DFT results

DFT (r2SCAN) predicts that tetragonal Zn$_2$PbCaF$_8$ (I-4, #82) has an electron effective mass m$_n$* (density of states) of 6.3 mₑ, an effective conduction band density of states (300 K) of 4e+20 cm^-3, a splitting between the lowest and second-lowest conduction bands of 1.10 eV, a hole effective mass m$_p$* of 4.7 mₑ, a hole DOS effective mass of 7.9 mₑ and a 300 K effective density of valence-band states N$_V$ of 5.6e+20 cm^-3.

r2SCAN+U predicts that trigonal CoKTeO$_6$ (P312, #149) has a first-neighbor distance r(Co–O) of 1.85 Å, a first-neighbor distance r(Te–O) of 1.93 Å and a first-neighbor distance r(K–O) of 2.74 Å.

hybrid DFT (HSE06) predicts that CsRb2Sb2Br9 (P-3m1) has a calculated E$_g$^dir of 2.33 eV, a calculated E$_g$ (with SOC) of 2.18 eV and a calculated min. direct gap (incl. SOC) of 2.22 eV.

DFT (r2SCAN) predicts that orthorhombic Co$_6$Fe$_5$Mn (Immm, #71) has a first-neighbor distance r(Fe–Co) of 2.45 Å and a first-neighbor distance r(Mn–Co) of 2.48 Å.